Compound  Symmetry  System  Method  Result
Ge₅Si₁₁  P1  Co interstitial (Coᵢ)  DFT (r2SCAN)  binding energy of an extra cobalt atom to the host lattice -1.55 eV; V(host + one Co atom) − V(host) 0.3 Å³; change in the cell's net magnetic moment due to a single cobalt interstitial 1 μ_B
(001) scheelite CaCrO₄ surface  -  NSP calculation  DFT (r2SCAN)  E_surf 0.48 J/m2
mullite-type Bi₂Al₄O₉  -  Cd atom occupying a Bi lattice site (Cd_Bi)  r²SCAN, against HSE06's band edges  acceptor transition level relative to the valence band maximum 1.08 eV; trap depth of the deepest defect level, relative to the nearest band edge 1.08 eV
Ba₈Sb₄H₂O  I4/mmm  -  hybrid DFT (HSE06)  calculated direct band gap 1.14 eV